{"compound": "Cu", "space_group": "Fm-3m", "system": "free-standing 0.62 nm thick (111) film, 3 atomic layers, with 9 F atoms/nm² adsorbed in an ordered layer on the top face", "method": "PBEsol on rescaled r²SCAN geometries", "remark": "this method missed its lab check on elements' work functions", "(Φ_top + Φ_bottom)/2 [eV]": 5.75}
{"compound": "hexagonal Ru", "space_group": "P63/mmc", "system": "isolated 0.23 nm thick (10-10) slab, 2 atomic layers, Ru termination top and bottom, bulk-truncated d12 = 0.78 Å", "method": "r2SCAN", "remark": "this method missed its lab check on elements' work functions; the relaxation wasn't fully converged; magnetic here, unlike the bulk, perhaps spuriously", "Φ [eV]": 4.98}
{"compound": "layer of H adatoms on the Si-terminated (111) surface of C54-phase TiSi2", "system": "periodic surface cell of 1.36 square nanometres", "method": "rev-vdW-DF2", "remark": "the surface itself rearranges", "work function at a coverage of 22.0 per nm² [eV]": 4.73, "mean Bader charge per adsorbate at 22.0 per nm² [e]": -0.60, "work function at a coverage of 23.5 per nm² [eV]": 4.61, "mean Bader charge per adsorbate at 23.5 per nm² [e]": -0.60}
{"compound": "an adlayer of (CH3)3CN on Mo(111)", "system": "1.55 nm² cell", "method": "rev-vdW-DF2", "work function at a coverage of 0.6 per nm² [eV]": 3.86, "mean Bader charge per adsorbate at 0.6 per nm² [e]": -0.86, "work function at a coverage of 1.3 per nm² [eV]": 3.55, "mean Bader charge per adsorbate at 1.3 per nm² [e]": -0.88, "work function at a coverage of 1.9 per nm² [eV]": 3.31, "mean Bader charge per adsorbate at 1.9 per nm² [e]": -0.89}
{"compound": "cubic W", "space_group": "Im-3m", "system": "isolated 0.22 nm thick (110) slab, thickness of 1 atomic plane", "method": "PBEsol on rescaled r²SCAN geometries", "remark": "this method missed its lab check on elements' work functions", "Φ [eV]": 5.40}
{"compound": "NiSi", "space_group": "Pnma", "system": "free-standing 1.84 nm thick (010) film, 11 atomic layers, with 3.5 N atoms/nm² adsorbed in an ordered layer on the top face", "method": "PBEsol on rescaled r²SCAN geometries", "remark": "this method missed its lab check on elements' work functions", "(Φ_top + Φ_bottom)/2 [eV]": 4.76}
{"compound": "Cp/Si-terminated CoSi2(111)", "system": "periodic surface cell of 1.49 square nanometres", "method": "rev-vdW-DF2", "remark": "a forced packing, past saturation", "work function at a coverage of 6.1 per nm² [eV]": 4.02, "mean Bader charge per adsorbate at 6.1 per nm² [e]": -0.60}
{"compound": "I-covered Al(110) at a coverage of 4.4 I atoms/nm², starting from the clean surface", "system": "in-plane supercell area: 0.90 nm2", "method": "rev-vdW-DF2//r²SCAN+rVV10", "remark": "r2SCAN+rVV10 missed its lab check on level shifts", "surface work function [eV]": 4.59, "work function change relative to the unmodified surface [eV]": 0.33}